| crystal | space group | functional | cell volume per atom [A^3/atom] |
|---|---|---|---|
| ScVN | P4/nmm | DFT (r2SCAN) | 12 |
| AgCuAl2Te4 | I-4 | DFT (r2SCAN) | 29 |
| cubic Ge6Hf4Ir7 | No. 229 | DFT (r2SCAN) | 16 |
| orthorhombic AlSc | No. 63 | DFT (r2SCAN) | 20 |